DFT results

Q: What does r²SCAN give for orthorhombic Ti-Ir-Cu compound TiIrCu (No. 63) (pressurized to 7.5 GPa)?
A: The density of states within about 0.2 eV of the Fermi energy is 0.334 states/eV per atom.

Q: What does GGA-PBEsol give for cubic Zr-Ir compound ZrIr7 (No. 225)?
A: The density of states within about 0.2 eV of the Fermi energy is 0.728 states/eV per atom, the modulus of rigidity (Hill average) is 201.2 GPa, the isotropic Young's modulus in the Voigt–Reuss–Hill (VRH) scheme is 504.0 GPa, the C11 is 543.8 GPa, the C12 is 237.6 GPa and the C44 is 241.5 GPa.

Q: What does DFT-LDA give for tetragonal Ba-Sc-Ag compound BaSc2Ag3 (No. 123)?
A: The density of states within about 0.2 eV of the Fermi energy is 0.805 states/eV per atom.

Task: estimate the r²SCAN result for AuAgCu (Imm2).
Answer: density of states within about 0.2 eV of the Fermi energy 0.257 states/eV per atom, avg. Fermi velocity v_F 11.59 10⁵ m/s, direction-averaged Drude plasma frequency 8.300 eV and mean ρ_0 × λ over crystal directions 8.819 10⁻¹⁶ Ω m²